Computed values

Q: What does r2SCAN+rVV10 give for bis(ethylcyclopentadienyl)ruthenium adsorbed on a-InGaZnO4 with a surface OH coverage of 6.9 per nm² (simulation cell cross-section 1.16 nm²) (remark: crowded by its periodic images; one patch of a glass that a learned potential made; the slab has a lower form)?
A: The d(Ru_ads–H_surf), shortest is 2.56 Å and the Q_Bader(adsorbate) is 0.05 e.

Q: What does PBE0-D3(BJ)//ωB97X-D3(BJ) give for the gas-phase dissociative ionization e⁻ + GeH2Me → GeH2 + CH3⁺ + 2 e⁻ (remark: not checked against measurements)?
A: The 0 K thermochemical limit for the reaction is 12.22 eV.